Q: What does DD-PBE0 on HSE06 geometries give for Ca on Ga's site next to S on N's site in wurtzite GaN (space group P63mc) (charge +1, spin 1/2, about Cs symmetry, nucleus: Ca with 4 N at 2.18 to 2.53 Å and 1 S at 2.53 Å, part of the defect, 2.22 Å from the atom with the most spin)?
A: The C$_{Q}$(⁴³Ca) is 3.60 MHz and the spin-up minus spin-down electron count in the atom's Voronoi cell is 0.039 electrons.

Q: What does r2SCAN+rVV10 give for single Sc atom on freestanding graphene with a divacancy reconstructed into three pentagons and three heptagons (remark: this method missed its lab check)?
A: The adsorption energy at the most stable site, relative to the isolated atom (positive = bound) is 3.86 eV, the energy at the penetration transition state, referenced to the free atom is 1.23 eV, the formation energy at the most stable site, referenced to bulk Sc is 0.34 eV, the transition-state energy for passing through the sheet, relative to bulk Sc is 5.43 eV, the energy at the most stable site relative to an adatom on the pristine sheet is -2.30 eV and the energy of the penetration transition state referenced to the adatom on the pristine sheet is 2.79 eV.

Q: What does RPBE//rev-vdW-DF2 give for the surface reaction SiBrCH3(a) → SiCH3(a) + Br(a) on the Si termination of HfSi(210) (unit cell axes b < c < a) (remark: not checked against measurements)?
A: The energy of reaction with all species adsorbed separately is 0.12 eV.

Task: estimate the HSE result for C on Ga's site with added H near the interface of Al2O3 on GaN(0001) (3.3 Å deep in GaN, interface 1, Ga-face (0001) GaN/Al$_{2}$O$_{3}$) (remark: one site in one model; includes a wider rearrangement of the stack; an unsure charge correction; the passivant doesn't stay bonded at the defect; not checked against measurements).
Answer: hydrogen binding energy (positive when bound, relative to the free atom) for a charge-conserving reaction at q = +5 2.95 eV, hydrogen binding energy (positive when bound, relative to the free atom) for a charge-conserving reaction at q = +4 3.06 eV, hydrogen binding energy (positive when bound, relative to the free atom) for a charge-conserving reaction at q = +3 1.93 eV and binding energy with respect to free atomic hydrogen (positive if favorable) for a Fermi level at the GaN valence band edge 3.06 eV

Task: estimate the HSE result for an O vacancy near the interface of SiO$_{2}$ on polar 4H-SiC surfaces (1.2 Å into the amorphous SiO2 from interface 2, the C face, (000-1), of 4H-SiC against SiO2, total charge 0, reaction: among the atoms of Si-Si + H2, a step that breaks H-H and forms Si-H and Si-H) (remark: one path at one site in one model; a more direct path may be much lower; not checked against measurements).
Answer: E$_{a}$ (forward) 0.81 eV and energy of the transition state relative to the final state 2.85 eV

Task: estimate the rev-vdW-DF2 result for Ru/Si-terminated CsCl-type RuSi(110) precovered with 14.4 Si per nm², with Ru(C$_{6}$H$_{6}$) adsorbed (slab cell with a surface area of 0.97 nm²) (remark: the surface itself rearranges).
Answer: shortest Ru–Si bond length between adsorbate and surface 2.31 Å, largest Ru-C bond length inside the adsorbate 2.29 Å and C-C bond length of the adsorbed species 1.42 Å

Task: estimate the LAK on r2SCAN geometries result for an O atom (bonded to 1 In and 2 Ga; to 3 Ga without the defect; 2.75 Å from the defect) at an O vacancy holding one H (charge +1; as H on metal; the missing O was bonded to 1 In and 2 Ga; nearest metals Ga at 1.8 Å, In at 1.9 Å, Ga at 2.8 Å, Ga at 3.3 Å and Ga at 3.4 Å) in amorphous In-Ga-Zn oxide (In:Ga:Zn = 2:3:1) (remark: such values missed their lab check; a learned potential made the glass).
Answer: C_Q(¹⁷O) 4.88 MHz

Task: estimate the r2SCAN+rVV10 result for the band of the symmetric Si-H stretch of SiH3 bonded to Si (one mode per cell) at the reacting site before the step SiH3* → SiH* + H2(g) (at two bonded surface atoms (Si-SiH3 and Si-H)) on otherwise hydrogen-terminated Si(110) surface (1.3 nm² per periodic cell) (remark: not checked against measurements).
Answer: IR intensity per cell from the dynamic dipole normal to the surface 28 km/mol

Q: What does binary-encounter-Bethe (BEB) theory on G0W0 levels//ωB97X-D3(BJ) give for gaseous GaMe2(CH2Ph) (name: (benzyl)dimethylgallium) (remark: not checked against measurements)?
A: The total electron-impact ionization cross section at 10 eV is 0.566 Å², the total electron-impact ionization cross section at 12 eV is 1.79 Å², the total electron-impact ionization cross section at 15 eV is 4.72 Å², the total electron-impact ionization cross section at 20 eV is 10.7 Å², the total electron-impact ionization cross section at 30 eV is 19.2 Å² and the total electron-impact ionization cross section at 50 eV is 25.7 Å².

Q: What does ωB97M-V//ωB97X-D3(BJ) give for the gas-phase insertion WH2Cp2 + SiHCl → WH(SiH2Cl)Cp2?
A: The Eckart transmission coefficient for the highest-energy transition state at 100 °C is 1, the Eckart transmission coefficient for the highest-energy transition state at 200 °C is 1, the Eckart transmission coefficient for the highest-energy transition state at 300 °C is 1 and the Eckart transmission coefficient for the highest-energy transition state at 400 °C is 1.

Task: estimate the r2SCAN ΔSCF result for an In atom (neighbours O at 2.07, 2.17, 2.19 and 2.20 Å; H at 1.87 Å; nearest metal In at 3.04 Å; 1.87 Å from the defect) at interstitial H (charge -1; as H on metal; nearest metals In at 1.9 Å, In at 2.0 Å, Zn at 2.7 Å, In at 3.2 Å and In at 3.4 Å) in amorphous ternary oxide containing indium and zinc in a mole ratio of 5 to 1 (remark: not checked against measurements; a learned potential made the glass; usually not the lowest form at this charge; without the cell's charged background, about 0.2 eV higher per unit of positive charge).
Answer: ΔE$_{B}$(In 3d) with respect to the pristine-film In average 0.26 eV

Q: What does harmonic transition-state theory on r2SCAN+rVV10//rev-vdW-DF2 give for OH* dissociation to H* + O* on Si-terminated tetragonal WSi$_{2}$(112) at a preadsorbed O density of 14.5 nm⁻² (slab cell with a surface area of 1.24 nm²) (remark: the same calculation in rev-vdW-DF2 missed its lab check on clean surfaces' barriers; the surface itself rearranges; the layer rearranges into a higher form than its reference, and a lower one may exist; the layer has a lower arrangement that the search missed; the layer rearranges into a lower form than its reference; may include a further rebuilding of the surface)?
A: The log10 of the forward rate coefficient in s⁻¹ at 200 °C is -7.5, the log10 of the forward rate coefficient in s⁻¹ at 300 °C is -4.0 and the log10 of the forward rate coefficient in s⁻¹ at 400 °C is -1.5.

Q: What does r2SCAN+rVV10 give for a shorted capacitor of polar (Pca21) HfO2 (001) between Ti-ended TiN(111) electrodes (8 cation planes thick, rock-salt TiN strained to fit the film, abrupt single-domain model, polarization counted from cubic fluorite, with 1/2 O removed and 1/2 F added for each outermost cation at its top interface, polarized away from the top interface) (remark: not checked against measurements)?
A: The bulk-normalized out-of-plane polarization at the film's midplane is 98 %.

Task: estimate the transition-state theory on r2SCAN+rVV10 result for the reaction Si-O + H2S → Si-SH + H-O of one molecule with one Si-O bond in amorphous phase of La$_{2}$Si$_{2}$O$_{7}$ (attack on Si with 4 O ligands, at one bond of length 1.61 Å selected for a low TS, leaving O attached to 1 Si and 2 La at 99° and 109° relative to the bond) (remark: not checked against measurements; a learned potential made the glass; other bonds change too; may be several orders of magnitude too high; the search is unsure in glasses with a metal; includes the molecule's move from another atom, where it may react more easily; the attacked bond doesn't fully break; no tunnelling or back reaction).
Answer: log₁₀ k (k in s⁻¹, from the reactant complex, 25 °C) 5.9

Task: estimate the HSE06//r2SCAN+rVV10 result for an initially uncovered monoclinic-phase WO$_{3}$ (001) facet following adsorption of 5.5 HCl per square nanometre (1.08 nm² slab cell).
Answer: vacuum level offset between the modified and unmodified surfaces (modified minus unmodified), referenced to the bulk-like region of the slab -0.08 eV

Task: estimate the transition-state theory on PBEsol result for an individual Au adatom at the Hf(0001) B-step with triangular microfacets (remark: the same calculation in r2SCAN+rVV10 missed its lab check on barriers).
Answer: step-edge diffusion hop rate per path along the lower side of the step at 25 °C 6.4e+06 s⁻¹, step-edge diffusion hop rate per path along the lower side of the step at 100 °C 6.9e+07 s⁻¹, step-edge diffusion hop rate per path along the lower side of the step at 250 °C 1e+09 s⁻¹ and step-edge diffusion hop rate per path along the lower side of the step at 400 °C 4.6e+09 s⁻¹